Computed values

[r2SCAN+rVV10 with HSE06 band edges] film of orthorhombic PbBr2(001) on rhombohedral Al2O3(0001): ΔEv (film relative to the substrate) = 0.685 eV, ΔEc (film relative to the substrate) = -4.00 eV
[r2SCAN+rVV10 with HSE06 band edges] R-3m Bi2Se3(0001) on Fm-3m Rb2SnCl6(111): ΔEv (film relative to the substrate) = 2.13 eV, ΔEc (film relative to the substrate) = -1.43 eV
[r2SCAN+rVV10 with HSE06 band edges] film of cubic InSb(111)A on trigonal PtS2(0001): ΔEv (film relative to the substrate) = 0.914 eV, ΔEc (film relative to the substrate) = -0.197 eV
[r2SCAN+rVV10 with HSE06 band edges] P4/nmm LaCuOSe(102) on I41/amd BaCu2O2(001): ΔEv (film relative to the substrate) = 0.618 eV, ΔEc (film relative to the substrate) = 0.657 eV
[r2SCAN+rVV10 with HSE06 band edges] film of monoclinic MgV2O6(001) on orthorhombic Ca3GeO(100): ΔEv (film relative to the substrate) = -3.83 eV, ΔEc (film relative to the substrate) = -0.462 eV
[r2SCAN+rVV10 with HSE06 band edges] Cmc21 Cs2S3(110) on I-42d CuGaSe2(101): ΔEv (film relative to the substrate) = 0.404 eV, ΔEc (film relative to the substrate) = 1.46 eV
[r2SCAN+rVV10 with HSE06 band edges] film of antifluorite K2Te(110) on tetragonal CuInS2(110): ΔEv (film relative to the substrate) = -0.730 eV, ΔEc (film relative to the substrate) = 0.863 eV
[r2SCAN+rVV10 with HSE06 band edges] film of rhombohedral MgB9N(0001) on monoclinic Ta2O5(100): ΔEv (film relative to the substrate) = 2.49 eV, ΔEc (film relative to the substrate) = 0.153 eV